When MnSnO3 (C2/c) is calculated with r2SCAN+U, the mean Bader atomic volume of manganese is 11.0 Å³, the mean Bader atomic volume of tin is 10.3 Å³ and the mean Bader atomic volume of oxygen is 15.0 Å³.